First-principles data

Formula	System	Functional	Remark	Result
gaseous TiF2Cl	name: chlorodifluorotitanium	binary-encounter-Bethe (BEB) theory on Hartree-Fock orbitals with an ωB97M-V threshold	not checked against measurements	total cross section for ionization by electron impact at 70 eV 7.46 Å²; total cross section for ionization by electron impact at 100 eV 7.67 Å²
gaseous AsH	name: arsenic monohydride	binary-encounter-Bethe (BEB) theory on G0W0 levels//ωB97X-D3(BJ)	not checked against measurements	total cross section for ionization by electron impact at 70 eV 4.69 Å²; total cross section for ionization by electron impact at 100 eV 4.24 Å²; total cross section for ionization by electron impact at 200 eV 3.03 Å²; total cross section for ionization by electron impact at 500 eV 1.64 Å²; total cross section for ionization by electron impact at 1000 eV 0.960 Å²
gaseous SiClBrI	name: bromochloroiodosilyl radical	binary-encounter-Bethe (BEB) theory on G0W0 levels//ωB97X-D3(BJ)	not checked against measurements	total cross section for ionization by electron impact at 70 eV 16.1 Å²; total cross section for ionization by electron impact at 100 eV 14.9 Å²; total cross section for ionization by electron impact at 200 eV 10.9 Å²; total cross section for ionization by electron impact at 500 eV 6.04 Å²; total cross section for ionization by electron impact at 1000 eV 3.57 Å²
gaseous Me2NNH2	name: 1,1-dimethylhydrazine	binary-encounter-Bethe (BEB) theory on G0W0 levels//ωB97X-D3(BJ)	not checked against measurements	total cross section for ionization by electron impact at 70 eV 11.2 Å²; total cross section for ionization by electron impact at 100 eV 11.0 Å²; total cross section for ionization by electron impact at 200 eV 8.82 Å²; total cross section for ionization by electron impact at 500 eV 5.20 Å²; total cross section for ionization by electron impact at 1000 eV 3.16 Å²
gaseous S(OEt)2	name: diethoxosulfur	binary-encounter-Bethe (BEB) theory on G0W0 levels//ωB97X-D3(BJ)	not checked against measurements	total cross section for ionization by electron impact at 70 eV 18.6 Å²; total cross section for ionization by electron impact at 100 eV 18.3 Å²; total cross section for ionization by electron impact at 200 eV 14.7 Å²; total cross section for ionization by electron impact at 500 eV 8.70 Å²; total cross section for ionization by electron impact at 1000 eV 5.29 Å²
gaseous AlMe2(NEtMe)	name: (ethylmethylamido)dimethylaluminium	binary-encounter-Bethe (BEB) theory on G0W0 levels//ωB97X-D3(BJ)	not checked against measurements	total cross section for ionization by electron impact at 70 eV 21.4 Å²; total cross section for ionization by electron impact at 100 eV 20.5 Å²; total cross section for ionization by electron impact at 200 eV 16.0 Å²; total cross section for ionization by electron impact at 500 eV 9.20 Å²; total cross section for ionization by electron impact at 1000 eV 5.53 Å²
gaseous ZnMe2(py)	name: dimethyl(pyridine)zinc	binary-encounter-Bethe (BEB) theory on G0W0 levels//ωB97X-D3(BJ)	not checked against measurements	total cross section for ionization by electron impact at 70 eV 22.4 Å²; total cross section for ionization by electron impact at 100 eV 22.1 Å²; total cross section for ionization by electron impact at 200 eV 18.3 Å²; total cross section for ionization by electron impact at 500 eV 11.2 Å²; total cross section for ionization by electron impact at 1000 eV 7.00 Å²
gaseous VO(OiPr)2	name: diisopropoxooxovanadium	binary-encounter-Bethe (BEB) theory on G0W0 levels//ωB97X-D3(BJ)	not checked against measurements	total cross section for ionization by electron impact at 70 eV 25.8 Å²; total cross section for ionization by electron impact at 100 eV 25.6 Å²; total cross section for ionization by electron impact at 200 eV 21.0 Å²; total cross section for ionization by electron impact at 500 eV 12.7 Å²; total cross section for ionization by electron impact at 1000 eV 7.77 Å²